First-principles data

Task: estimate the HSE06 on r2SCAN geometries result for an O atom (bonded to 1 In and 2 Ga; 3.08 Å from the defect) at an O vacancy holding one H (charge -1; as H on metal; the missing O was bonded to 2 In and 2 Zn; nearest metals Zn at 1.8 Å, In at 2.1 Å, Zn at 2.1 Å, In at 2.4 Å and Ga at 3.3 Å) in a-InGaZnO$_4$ (cooling rate 270 K/ps) (remark: such values missed their lab check; a learned potential made the glass; it may ionize in a larger cell; metals trap two of the electrons, and in HSE06 such forms are almost never as stable as charge +1).
Answer: ¹⁷O quadrupolar coupling constant C_Q 5.06 MHz